DFT results

wurtzite GaN in P63mc, Fe on Ga's site next to Mg on Ga's site, charge 0, Cs symmetry, local vibrational mode: the 2nd highest of 3, in a phonon gap; DFT-r2SCAN (remark: its lab check passed, but had no case like this); change in harmonic vibrational wavenumber when magnesium-26 replaces magnesium-24 in the defect center -6.0 1/cm
C-type yttrium oxide, Zr–O defect pair (Zr(Y)–O(i)), charge -2, C1 symmetry, local vibrational mode: the 2nd highest of 2; DFT-r2SCAN (remark: its lab check passed, but had no case like this; may lie within the host's longitudinal optical band); harmonic ¹⁶O → ¹⁸O isotope shift for the defect O atom -2.3 1/cm
zinc-blende GaAs in F-43m, C on As's site next to Si on Ga's site, charge 0, C3v symmetry, local vibrational mode: the 4th highest of 4; DFT-r2SCAN; harmonic vibrational frequency shift on substituting ³⁰Si for the defect's ²⁸Si -6.9 1/cm; harmonic isotopic shift Δν relative to ¹²C on ¹³C labeling of the defect's C atom -1.6 1/cm